Simulation summary

Task: estimate the DFT (PBE) result for TaAs (I41md).
Answer: V/N 17.6 A^3/atom

Q: What does PET-OMat-S (machine-learned potential) give for Au3Cu3Sn2 (P-6m2) (+2% biaxial strain in the (0001) plane)?
A: The V/N is 17.7 A^3/atom.